{"formula": "AgAlSSe", "sg": "#9", "case": "(010) biaxial strain, ε = +1.5%", "xc": "PBE", "longest Ag–X distance (X = first-shell neighbor) [Å]": 2.709, "strain along the (010) plane normal [%]": -1.341}
{"formula": "MoAg", "sg": "#65", "xc": "PBEsol", "longest Ag–X distance (X = first-shell neighbor) [Å]": 3.350}